Simulation summary

Formula & Space group & Functional & Net magnetic moment [μB per atom] \\
\hline
MoN2O2Y2 & P-6m2 & SCAN & 0.16 \\